Simulation summary

In3Ge2 (space group P-3m1, trigonal) was studied in DFT-r2SCAN, where its density equals 6.05 g/cm³, its cohesive energy equals 2.92 eV/atom and its states at Fermi level equals 0.28 per eV per atom.
CrO3 (space group Ama2) was studied in r2SCAN+U+rVV10, where its shear modulus equals 10 GPa and its Young's modulus equals 26 GPa.